First-principles data

- decomposition of *CH<sub>3</sub>OH to *CH<sub>3</sub> and *OH on (CH<sub>3</sub>)<sub>3</sub>CN-modified Mo(110) ((CH<sub>3</sub>)<sub>3</sub>CN coverage 2.9 nm⁻²), 1.75 nm² cell: optB88-vdW//rev-vdW-DF2 (remark: the same calculation in rev-vdW-DF2 missed its lab check on clean surfaces' barriers; a structure isn't fully relaxed; a lower path, on which other bonds change too, may exist) activation barrier from the adsorbed reactant 1.12 eV, reverse activation barrier from the separately adsorbed products 3.18 eV, energy of the transition state relative to the gas-phase reactant 0.57 eV
- hydroxyl-covered wurtzite-type ZnO(0001) bearing 5.6 bridge-bonded OH groups per square nanometer, C atom (in C4H10Al; bonded to 2 H, C and Al; C-C 1.54 Å, C-Al 1.97 Å) of reacted AlEt3 (split into C4H10Al (on O) and C2H5 (on Zn)), coverage 0.92 per nm²: r2SCAN on r2SCAN+rVV10 geometries (remark: the slab has an unscreened polarization field; other products may be lower) Bader charge of C (ground state) -0.61 e, Bader charge of C (with the core hole, counting its charge) -1.29 e, adsorbate's gain of Bader electrons with the core hole (which overstates the charge transfer) 0.17
- amorphous In-Ga-Zn oxide (In:Ga:Zn = 4:1:1), H atom (neighbours In at 1.85 Å (which has 5 O), In at 2.19 Å (5 O); nearest O at 2.61 and 2.73 Å) at an O vacancy holding one H (charge +1; as H on metal; the missing O was bonded to 3 In; nearest metals In at 2.1 Å, In at 2.3 Å, In at 2.5 Å, In at 3.1 Å and In at 3.2 Å): HSE06 on r2SCAN geometries (remark: such values missed their lab check, which had only other elements; a learned potential made the glass) quadrupole coupling C_Q of ²H 0.039 MHz, field-gradient asymmetry η 0.46
- reaction MoF6(g) + 3/2 H2(g) + NH3(g) → MoN(s) + 6 HF(g): rev-vdW-DF2 (remark: this method missed its lab check, putting depositions too far uphill) electronic reaction energy 1.14 eV, reaction free energy with each gas at 1 bar (200 °C) -0.49 eV, reaction free energy with each gas at 1 bar (300 °C) -0.84 eV, reaction free energy with each gas at 1 bar (400 °C) -1.19 eV
- amorphous oxide with a metal composition of In:Ga:Zn = 2:1:2, 28 Zn atoms, defect-free, quenched sample 5: LAK on r2SCAN geometries (remark: such values missed their lab check; a learned potential made the glass) mean size of the quadrupole coupling C_Q of ⁶⁷Zn (over all) 21.2 MHz, mean size of the quadrupole coupling C_Q of ⁶⁷Zn (over the 23 bonded to 4 O) 22.6 MHz, mean size of the quadrupole coupling C_Q of ⁶⁷Zn (over the 5 bonded to 5 O) 14.5 MHz
- InGaZnO<sub>4</sub> (R3m) with [Ce_Ga] = 7.7×10²⁰ cm⁻³ (6.25% of all Ga sites), crystal with Ga and Zn in separate layers, periodic array of neutral dopants, at the undoped r2SCAN lattice, no spin-orbit coupling: TASK on r2SCAN geometries (remark: not checked against measurements; its carriers are neither clearly free nor bound; the conduction band edge is ill-defined) shift on doping of the lowest level into which the conduction band edge splits (majority spin) 0.013 eV, spectral weight of the lowest level into which the conduction band edge splits (majority spin) 82 %, shift on doping of the second-lowest level into which the conduction band edge splits (majority spin) 0.557 eV, spectral weight of the second-lowest level into which the conduction band edge splits (majority spin) 13 %
- Si2CN4 (Aea2), W on C's site: r²SCAN distance from the W atom to its nearest neighbour, N (charge -1) 1.78 Å, displacement of the W atom from the lattice site (charge -1) 1.23 Å, distance from the W atom to its nearest neighbour, N (charge -2) 1.78 Å, displacement of the W atom from the lattice site (charge -2) 1.30 Å, distance from the W atom to its nearest neighbour, N (charge -3) 1.79 Å, displacement of the W atom from the lattice site (charge -3) 1.27 Å
- gas-phase dissociative ionization e⁻ + GaMe2(OAc) → GaMe2 + OAc⁺ (rearranged) + 2 e⁻: CCSD(T)//ωB97X-D3(BJ) (remark: not checked against measurements) thermochemical threshold energy at 0 K 12.82 eV
- (101) face of alpha-cristobalite SiO<sub>2</sub> carrying 4.9 hydroxyls per square nanometre as single silanols, C atom (in C4H11N2Sb; bonded to 3 H and N; C-N 1.47 Å; one of 2 alike) of the adsorbed product of the step O-Sb(NMe2)2* + H → O-Sb(NMe2)(NMeCH2)* + H2 (earlier: Sb(NMe2)3 binds at O-H and loses NMe2 as HNMe2), coverage 0.61 per nm²: r2SCAN+rVV10 (remark: the product may have lower forms) shortest bond length C-H 1.09 Å, longest bond length C-H 1.10 Å, height above the adsorbate-free surface's top heavy atom 1.7 Å
- ordered In<sub>0.5</sub>Al<sub>0.5</sub>P (P-4m2), Co at the Al position (Co<sub>Al</sub>), in the growth that favours it most, with chemical potentials relative to the elements of -0.38 eV for Co and -0.83 eV for Al: r2SCAN with HSE06 band edges (remark: the defect may not keep this charge in a larger cell; not checked against measurements) formation energy with Fermi level at valence band top (charge +3) 2.69 eV, formation energy with Fermi level at valence band top (charge +2) 1.85 eV
- regular Si-Si bond with added H and OH near the interface of SiO2 on Si0.5Ge0.5(001) strained to Si, 1.6 Å into the Si0.5Ge0.5 from interface 1: HISS (remark: one site in one model; shallow levels aren't counted; a lower structure may be missing; its depth differs with its charge) stable charge across the gap of Si0.5Ge0.5 0.00 e
- TiN (Fm-3m), ordered alloy formed by replacing 1 out of every 8 Ti atoms with V, neutral Ti7VN8 cell of symmetry Fm-3m, in tension along [100], other stresses relaxed: r²SCAN transverse strain (perpendicular to the load and to [010], at 1% tensile strain) -0.2 %, transverse strain (perpendicular to the load and to [010], at 2.5% tensile strain) -0.4 %, transverse strain (perpendicular to the load and to [010], at 5% tensile strain) -0.8 %, transverse strain (perpendicular to the load and to [010], at 7.5% tensile strain) -1.1 %, transverse strain (perpendicular to the load and to [010], at 10% tensile strain) -1.4 %, transverse strain (perpendicular to the load and to [010], at 12.5% tensile strain) -1.8 %
- bare anatase TiO<sub>2</sub>(101) slab, ordered monolayer of the carboxylic acid C12H24O3 (R-COOH → RCOO* + H*, R = 11-hydroxyundecyl, H* on a surface anion), 3.45 molecules per nm², 2 per cell: BEEF-vdW on rev-vdW-DF2 geometries (remark: this kind of calculation missed its lab check; such changes were mostly too negative) change in work function on coating (the step in the vacuum level, with no band bending) -2.06 eV
- gas-phase ligand-exchange reaction Nb(C<sub>2</sub>H<sub>5</sub>)F<sub>4</sub> + Zn(C<sub>2</sub>H<sub>5</sub>)<sub>2</sub> → Nb(C<sub>2</sub>H<sub>5</sub>)<sub>2</sub>F<sub>3</sub> + Zn(C<sub>2</sub>H<sub>5</sub>)F: transition-state theory with Eckart tunneling on PBE0-D3(BJ)//ωB97X-D3(BJ) (remark: not checked against measurements; overstated, as the saddle lies below the reactants) log10 of the rate constant in cm³ molecule⁻¹ s⁻¹ (100 °C, high-pressure limit) -16.5, log10 of the rate constant in cm³ molecule⁻¹ s⁻¹ (200 °C, high-pressure limit) -15.9, log10 of the rate constant in cm³ molecule⁻¹ s⁻¹ (300 °C, high-pressure limit) -15.8, log10 of the rate constant in cm³ molecule⁻¹ s⁻¹ (400 °C, high-pressure limit) -15.8
- monoclinic ZrO<sub>2</sub>, Co at the Zr position (Co<sub>Zr</sub>), charge -2, spin 3/2, about C1 symmetry, nucleus: O with 3 Zr at 2.11 to 2.21 Å and 1 Co at 2.23 Å, 2.23 Å from the atom with the most spin: r2SCAN on HSE06 geometries quadrupole coupling eQVzz/h of ¹⁷O -0.70 MHz, net spin on the atom (in its Voronoi cell) 0.030 electrons
- wurtzite-phase Al<sub>0.67</sub>Sc<sub>0.33</sub>N(0001) layer between two molybdenum (110) contacts held at the same potential, 8 cation planes thick, ordered alloy with zigzag chains of the rarer cation, bcc Mo strained to fit the film, abrupt single-domain model, polarized from bottom to top, with one N vacancy in the layer of cation plane 7 from the bottom, one per 83 Å², neutral cell, planes counted from the interface that the polarization points away from: r2SCAN+rVV10 (remark: not checked against measurements) mean cation Bader charge in cation plane 7 2.06 e, mean cation Bader charge in cation plane 8 2.00 e
- the intermediate in the aqueous cleavage of the Zr-O bond of Zr(OH)3-OZr(OH)3 (a cluster model of ZrO2) by F⁻, 4 further explicit waters, etchant at 1 mol/L, a path on which the metal first binds the new group; at this point: with the bond whole and a new group other than water on the metal: B3LYP-D4/C-PCM Zr-O distance (bond to the leaving group) 2.196 Å, Zr-F distance (new bond) 2.026 Å, angle between the new bond and the bond to the leaving group 90 degrees
- MoSi<sub>2</sub>(110) surface step SiHCl<sub>2</sub>(a) → SiCl<sub>2</sub>(a) + H(a) (tetragonal phase, Mo/Si-terminated): RPBE//rev-vdW-DF2 (remark: not checked against measurements) reaction energy (each species adsorbed separately) -0.12 eV
- (Sr, Ge) co-doped layered hexagonal GaN with 12.5% Sr and 12.5% Ge on the cation sites, layers held flat, stress-free, one quasi-random Ga36Sr6Ge6N48 cell: r2SCAN+rVV10 (remark: not checked against measurements) energy relative to the wurtzite phase 432.8 meV per formula unit
- single Ir dopant replacing a host atom 1.9 Å under the Pd(100) surface: rev-vdW-DF2 (remark: this method missed its lab check on pure metals) substitution energy (Ir taken from solid Ir, Pd returned to solid Pd) 0.35 eV, segregation energy (from the like site 3.9 Å deep, negative if this site is favored) 0.04 eV
- luzonite-type Ga<sub>0.75</sub>Al<sub>0.25</sub>As, P at the Ga position (P<sub>Ga</sub>), an ordered alloy: G0W0 from r2SCAN + r2SCAN relaxation energies (remark: a charge may not be stable; not converged with the cell's size; not checked against measurements) transition level above valence band (0/-1) 1.76 eV
- bare Nb(110), reaction H2O → OH* + H* (dissociative adsorption), 1.23 nm² cell: RPBE//r2SCAN+rVV10 (remark: r2SCAN+rVV10 missed its lab check on barriers) activation barrier (from the adsorbed state) 0.26 eV, transition-state energy (relative to the separated reactants) 0.04 eV, reverse barrier 2.30 eV
- Janus monolayer TaOClBr of NbOI<sub>2</sub> type with Cl on top and Br on the bottom, in a form with no polar shift, on its own relaxed lattice: DFT-LDA (remark: not checked against measurements; it has no polar well) energy relative to the polar form 0.01 meV per 8-atom cell
- Ag on W's site in amorphous Ru46W28N26, mean over sites: r²SCAN (remark: a learned potential made the glass) Bader charge of Ag 0.12 e, Bader volume of Ag 15.3 Å³, magnetic moment of Ag 0 μB, distance from Ag to its nearest atom 2.33 Å
- monoclinic HfO<sub>2</sub> (P2<sub>1</sub>/c), complex of Ba at the Hf position and Ta at the Hf position (Ba<sub>Hf</sub>–Ta<sub>Hf</sub>), net spin 1 μB at charge 0 and 0 μB at charge -1, in a metastable form at charge -1: HISS (remark: one charge is never the lowest (negative U); such barriers missed their lab check, and real ones can be far lower) classical capture barrier from the configuration-coordinate curves (electron capture at charge 0) 1.07 eV, Marcus capture barrier (electron capture at charge 0) 1.53 eV
- CoSi<sub>2</sub> (Fm-3m), K at the Co position (K<sub>Co</sub>): r²SCAN (remark: not checked against measurements) solution energy (against bulk K and bulk Co) 6.51 eV
- zinc blende GaP, complex of Cd at the Ga position and Mg at the Ga position (Cd<sub>Ga</sub>–Mg<sub>Ga</sub>), charge -1, spin 1/2, about Cs symmetry, nucleus: P with 4 Ga at 2.35 to 2.37 Å, 3.75 Å from the atom with the most spin, mean of 2 alike: HSE net spin on the atom (in its Voronoi cell) 0.021 electrons, net s spin on the atom (in its PAW sphere) 0.001 electrons, net p spin on the atom (in its PAW sphere) 0.013 electrons
- HfN (Fm-3m), Sc at the Hf position (Sc<sub>Hf</sub>): RPBE on r2SCAN geometries (remark: not checked against measurements) solution energy (against bulk Sc and bulk Hf) -0.93 eV
- gaseous Ni(CO)2(thf), name: dicarbonyl(tetrahydrofuran)nickel: binary-encounter-Bethe (BEB) theory on G0W0 levels//ωB97X-D3(BJ) (remark: not checked against measurements) total electron-impact ionization cross section at 50 eV 21.0 Å², total electron-impact ionization cross section at 70 eV 23.1 Å², total electron-impact ionization cross section at 100 eV 23.4 Å², total electron-impact ionization cross section at 200 eV 20.2 Å², total electron-impact ionization cross section at 500 eV 12.8 Å², total electron-impact ionization cross section at 1000 eV 8.09 Å²
- near-interface oxygen interstitial in a-SiO<sub>2</sub>/ML-MoS<sub>2</sub>, 0.1 Å into the monolayer MoS2 from interface 1, bonded to 1 S at charge 0, bonded to 1 S at charge -2: r2SCAN+rVV10 (remark: one site in one model; one charge is only metastable; a charge may be bound only by the small cell; the same calculation in HSE06 missed its lab check) transition level above valence band of monolayer MoS2 (0/-1) 1.96 eV
- solid Sn(C5H8NS2)(tBu)2Cl (C5H8NS2 has SMILES S=C([S-])N1CCCC1), molecular crystal, space group P21/c, 8 formula units per primitive cell, an ordered model of a disordered crystal: PBE0-D4//rev-vdW-DF2 (remark: the same calculation in rev-vdW-DF2 missed its lab check on differences between like compounds) static sublimation energy (no vibrations) 119.0 kJ/mol, sublimation enthalpy at 298 K (estimated as the static energy minus 2RT) 114.1 kJ/mol, D4 dispersion part of the static sublimation energy 123.6 kJ/mol
- the gas-phase protolysis Rh(MeCp)(chd) + PH3 → Rh(PH2)(chd) + MeCpH, MeCpH: 1-methylcyclopentadiene, chd: 1,3-cyclohexadiene: PW6B95-D3(BJ)//ωB97X-D3(BJ) (remark: the same calculation in ωB97M-V missed its lab check on transition metals' reaction enthalpies) reaction enthalpy at 298 K 170.3 kJ/mol